First-principles data

Calculations on an isolated [100] wire in vacuum, 1.69 nm in diameter, of rhodium silicide (P2₁3) (Rh₄₁Si₄₁ per period, 82 atoms in total) with RPBE on rescaled r2SCAN geometries (remark: not checked against measurements; partly reconstructed from the ideal cut) yield an excess energy with respect to bulk at 0 K of 0.278 eV atom⁻¹ and a surface excess energy based on nominal area at 0 K of 1.44 J m-2.

Calculations on an isolated 0.21 nm thick (110) slab of purple plague (Fm-3m) (1-atomic-layer slab) with RPBE on rescaled r2SCAN geometries (remark: not checked against measurements) yield an excess energy with respect to bulk at 0 K of 0.945 eV atom⁻¹ and a surface excess energy based on nominal area at 0 K of 0.86 J m-2.

Calculations on an isolated [111] wire in vacuum, 1.32 nm in diameter, of cobalt monosilicide (P2₁3) (Co₄₉Si₄₉ per period, 98 atoms in total) with RPBE on rescaled r2SCAN geometries (remark: not checked against measurements) yield an excess energy with respect to bulk at 0 K of 0.451 eV atom⁻¹ and a surface excess energy based on nominal area at 0 K of 2.19 J m-2.

With RPBE on rescaled r2SCAN geometries, we obtain for an isolated [110] wire in vacuum, 1.14 nm in diameter, of titanium aluminide (P4/mmm) (hkl referred to the four-atom cell, 18 atoms/period (Al₉Ti₉)) (remark: not checked against measurements) an excess energy with respect to bulk at 0 K of 0.644 eV atom⁻¹ and a surface excess energy based on nominal area at 0 K of 1.80 J m-2.

Calculations on an isolated [111] wire in vacuum, 0.45 nm in diameter, of triniobium aluminide (Pm-3n) (Al₂Nb₆ per period, 8 atoms in total) with r2SCAN (remark: not checked against measurements; partly reconstructed from the ideal cut; magnetic here, unlike the bulk, perhaps spuriously) yield an excess energy with respect to bulk at 0 K of 2.320 eV atom⁻¹ and a surface excess energy based on nominal area at 0 K of 2.35 J m-2.

Calculations on an isolated 0.36 nm thick (101) slab of Os₂Al₃ intermetallic (I4/mmm) (6-layer slab, Al-terminated on both sides, outermost Al–Al interlayer spacing 0.59 Å before relaxation) with r2SCAN (remark: not checked against measurements) yield a per-atom excess energy E_exc vs. bulk (0 K, extra atoms vs. Al metal) of 0.805 eV atom⁻¹ and a nominal-area surface energy γ (0 K, excess atoms at the chemical potential of bulk Al metal) of 1.72 J m-2.

Calculations on an isolated 1.1 nm thick (001) slab of zirconium disilicide (Cmcm) (6-layer slab) with r2SCAN (remark: not checked against measurements) yield an excess energy with respect to bulk at 0 K of 0.293 eV atom⁻¹ and a surface excess energy based on nominal area at 0 K of 1.54 J m-2.

With PBEsol on rescaled r2SCAN geometries, we obtain for a free-standing 0.4 nm thick (11-20) film of Ni2Al3 (P-3m1) (2 atomic layers) (remark: not checked against measurements) an excess energy with respect to bulk at 0 K of 0.792 eV atom⁻¹ and a surface excess energy based on nominal area at 0 K of 1.88 J m-2.